GeSbTe3, sheet by MS0 => WF 4.93 eV
Sc5SeS5 in P-1, (010) surface, 16.4 Å film by DFT-HSE06 => WF 3.28 eV
YbNi4P2 in P42/mnm, (001) surface, 7.1 Å film by DFT-r2SCAN => WF 4.17 eV
(110)-oriented Ti4CO surface in I41md, tetragonal, d_slab = 9.9 Å by HISS => WF 3.24 eV
Ti2MoAl in P4/mmm, (110) surface, 13.7 Å film by DFT-HSE06 => WF 4.60 eV
(11-20)-oriented Ti2SnN surface in P63/mmc, hexagonal, d_slab = 7.8 Å by HSE03 => WF 3.63 eV
TaW2Mo, (010) film, about 11 Å thick (on the ordered crystal's own axes), with Ti for the outermost Mo by MS-PBEl => WF 4.64 eV
(110)-oriented IrNiCuAl surface in F-43m, cubic, d_slab = 6.2 Å by BEEF-vdW (remark: doubtful: the cell's symmetry or starting geometry may have kept it from a lower structure) => WF 5.14 eV
Sc3PtGa2Al3 in P-62m, (10-10) surface, 5.8 Å film by DFT-HSE06 => WF 3.74 eV
(110)-oriented TiRuFeGe surface in F-43m, cubic, d_slab = 6.2 Å by DFT-r2SCAN (remark: doubtful) => WF 4.47 eV
Ta3V2C5 in I4/mmm, (110) surface, 6.5 Å film by DFT-PBEsol => WF 3.74 eV
(110)-oriented ZrRhAs surface in F-43m, cubic, d_slab = 6.4 Å by WC => WF 3.74 eV
(010)-oriented NbW3Mo surface in Fmm2, orthorhombic, d_slab = 6.7 Å by DFT-HSE06 => WF 4.86 eV
ScZrSnC in P63mc, (11-20) surface, 8.3 Å film by DFT-r2SCAN => WF 3.30 eV
ScNi2Ga in Fm-3m, (110) surface, 6.3 Å film by BEEF-vdW => WF 4.15 eV